Computed values

- CHC(O)NC adsorbed on Ru(10-15): r2SCAN+rVV10//rev-vdW-DF2 (remark: the same calculation in rev-vdW-DF2 missed its lab check) ΔE$_{form}$ (ref. CH$_{4}$(g), NH$_{3}$(g), H$_{2}$O(g), H$_{2}$(g)) 4.18 eV
- SiBr(ads) on Si-precovered Mo(110) with an Si areal density of 14.3 × 10^14 cm⁻², slab cell with a surface area of 1.12 nm²: rev-vdW-DF2 (remark: this method missed its lab check on clean surfaces) formation energy taking SiH$_{4}$(g), HBr(g) and H$_{2}$(g) as reference states -1.24 eV, coverage-induced change in adsorption energy from the clean surface (positive if weaker) 1.26 eV
- oxygen interstitial (O_i) in a-InGaZnO$_{4}$ quenched at a rate of 270 K/ps, at a site where it rests at charge 0 as a peroxide ion, with O bonded to Zn at 2.00 Å, In at 2.09 Å, and O bonded to In at 2.12 Å, Zn at 2.27 Å, Zn at 2.32 Å, Fermi level at the conduction band minimum, against ½O2: r2SCAN (remark: a learned potential made the glass; not checked against measurements, and a related check on crystals missed; one site in one model; the holes would rather be in the valence band) defect formation energy E^f[X^q] for q = 0 0.67 eV
- adsorbed Si atom on SiCl-precovered Rh(111), SiCl precoverage 7.0 × 10¹⁴ cm⁻², slab cell with a surface area of 1.01 nm²: RPBE//rev-vdW-DF2 (remark: the same calculation in rev-vdW-DF2 missed its lab check on clean surfaces) formation energy ΔE$_{f}$ with respect to gaseous SiH$_{4}$ and H$_{2}$ -0.64 eV, coverage-induced change in adsorption energy from the clean surface (positive if weaker) 0.41 eV